Simulation summary

r2SCAN run on trigonal Mn3Co6Ge2P [P-3m1, No. 164] finished: compression modulus = 218 GPa